Computed values

formula; space group; method; remark; energy of mixing from GaSn and InSn in the I-4m2 structure [meV/atom]
In2GaSn3; I-4m2; DFT-PBEsol; doubtful: it includes the strain energy of another functional's geometry; 12.47